DFT results

Crystal  Space group  System  Functional  Remark  Result
trigonal VTa$_4$MoC$_6$  #164  -  GGA-PBEsol  -  bulk modulus 339 GPa
LiBaP  P-6m2  -  rev-vdW-DF2  -  mean atomic volume 25.2 Å³/atom
trigonal Mg$_3$Zn$_5$O$_8$  #156  -  GGA-PBEsol  -  formation energy -1.92 eV atom⁻¹
tetragonal Sr$_4$Cd$_4$SiGe$_3$  #107  -  GGA-PBEsol  -  formation energy -0.46 eV atom⁻¹
hexagonal Ca$_2$PtAuP$_2$  #187  -  GGA-PBEsol  -  density of electronic states g(E) within roughly 0.2 eV on either side of the Fermi level 0.272 states/eV per atom
tetragonal Rh$_3$CuAl$_2$  #123  -  GGA-PBEsol  -  lowest optical phonon frequency at Γ (imaginary shown as negative) 116.5 cm⁻¹; phonon-limited in-plane resistivity ρ$_{ab}$ at room temperature 7.748 μΩ·cm; c-axis resistivity due to electron-phonon scattering at room temperature 11.99 μΩ·cm; electron-phonon coupling constant λ 0.191; electron mean free path at room temperature 15.10 nm
Tl4IrO4  C2/m  -  TASK  -  calculated bandgap 0.17 eV
monoclinic K$_2$CaZrS$_4$  #10  -  PET-MAD-S 1.6 (machine-learned potential)  -  Voigt–Reuss–Hill shear modulus 30.92 GPa; Young's modulus (Voigt–Reuss–Hill average) 76.08 GPa; ν$_{VRH}$ 0.230; isotropic aggregate V$_P$ 5.589 km/s; isotropic aggregate V$_S$ 3.308 km/s; Debye temperature Θ$_D$ from the average sound velocity 374.0 K
orthorhombic NbCo$_5$  #65  -  GGA-PBEsol  -  bulk modulus 236 GPa
Cu3AgCl4  I-42m  +1.6% biaxial strain in the (001) plane  MACE-MPA-0+D3(BJ) (machine-learned potential)  -  strain-induced change in total energy 0.513 meV atom⁻¹; ⟨σ$_∥$⟩ (tension positive) 0.249 GPa
trigonal CaMg$_5$Sb$_4$  #164  -  GGA-PBEsol  without LO-TO splitting  highest phonon wavenumber at q = 0 (without LO–TO splitting) 248 cm⁻¹
tetragonal Ta$_2$Ni  #139  -  N12  -  density of electronic states g(E) within roughly 0.2 eV on either side of the Fermi level 0.927 states/eV per atom; Fermi-surface average of v$_F$ 3.863 10⁵ m/s
BaSiSe3  C2/m  -  r²SCAN  doubtful  hole conductivity effective mass (directional harmonic mean) 1.117 m0
tetragonal Au$_4$ZnGe$_2$  #123  -  r²SCAN  -  formation energy 0.08 eV atom⁻¹
rhombohedral In$_3$Al$_2$As$_4$Sb  #160  -  PET-OMat-S (machine-learned potential)  -  Voigt–Reuss–Hill shear modulus 26.20 GPa; Young's modulus (Voigt–Reuss–Hill average) 66.90 GPa; elastic tensor component C$_{11}$ 86.10 GPa; elastic tensor component C$_{12}$ 31.76 GPa; elastic tensor component C$_{13}$ 28.59 GPa; elastic tensor component C$_{33}$ 99.94 GPa
trigonal HfZrSe$_3$Te  #156  -  HSE  doubtful: it includes the strain energy of another functional's geometry  formation energy -1.40 eV atom⁻¹